DFT results

transition-state theory on ωB97M-V//r²SCAN+rVV10 gives the reaction O-[C3H9Si]* + Ta(NMe2)5 → O-Ta(NMe2)4* + [C3H9Si]NMe2 (Ta(NMe2)5 = pentakis(dimethylamido)tantalum) at a full inhibitor layer of (dimethylamino)trimethylsilane (bound by SiMe3(NMe2) + H* → SiC3H9* + C2H7N; 2.8 per nm²) on amorphous SiO2 film surface with an areal OH density of 4.1/nm² (1.45 nm² supercell, gas pressure 10 Pa) (remark: not checked against measurements; from a constrained structure, not a true saddle; one patch of a glass that a learned potential made; the slab has a lower form; with estimated vibrations) a log10 of the forward rate constant from the adsorbed state (s⁻¹) at 250 °C of -19.9.